In₂Ru₃W (P4/mmm, #123) | LAK | electronic DOS in a window of about ±0.2 eV centered on the Fermi energy 0.546 states/eV per atom
B₄ScY (Pmmm, #47), 1/1 superlattice | PET-OMAD-S (machine-learned potential) | bulk modulus B 165 GPa
Cd₂SeTe₂Zn (Cm, #8) | HSE | calculated band gap Eg 1.57 eV
AuCaP₂Pd (I4̄m2, #119) | r²SCAN | volume per atom 17.7 Å3/atom
ZnWO4 (P2/c), +2% uniaxial strain along [010], other dimensions held | GGA-PBEsol | E(ε) − E(0) 2.669 meV/atom | uniaxial tensile stress (negative in compression) 3.772 GPa
monoclinic Cu₂S₃Si, +3.6% strain along the [001] axis, no transverse cell relaxation | GGA-PBEsol | E(ε) − E(0) 9.923 meV/atom | uniaxial tensile stress (negative in compression) 5.040 GPa
ordered LaAs₀.₅Sb₀.₅ (P4/mmm, #123) | GGA-PBEsol | bulk modulus B 63 GPa
BiSbSeTe₂ (P2/m, #10) | HSE06+D3(BJ) | calculated lowest direct band-gap energy E_dir 0.204 eV